Calculations on a surface Ti atom (bonded to 8 Si, and to O of the adsorbate; level with the adsorbate-free surface's top heavy atom) beside intact adsorbed MeOH on bare C54-TiSi2(001) (coverage 0.64 per nm²) with r2SCAN ΔSCF on r2SCAN+rVV10 geometries (remark: its lab check passed, but had no case like this; the thin slab distorts; the surface is metastable, as it has a lower form) yield an EB(Ti 2p3/2) − EB(substrate Ti 2p3/2) of 0.67 eV, a Ti 2p3/2 BE shift from the substrate line (initial-state part only) of 1.03 eV and a final-state contribution to the Ti 2p3/2 core-level shift relative to the substrate peak of -0.36 eV.
With HSE06 ΔSCF on r2SCAN+rVV10 geometries, we obtain for a surface Ti atom (bonded to 5 O, and to N of the adsorbate; 0.8 Å below the adsorbate-free surface's top heavy atom; one of 2 alike) beside the adsorbed product of the step Hf(NMe2)4 → Hf(NMe2)3* + NMe2* on bare anatase TiO2(101) (coverage 0.86 per nm²) (remark: its lab check passed, but had no case like this; the product may have lower forms; less sure, as electrons probably drifted into a level that the hole pulls down; less sure for a transition metal in a compound) an EB(Ti 2p3/2) − EB(substrate Ti 2p3/2) of -0.31 eV.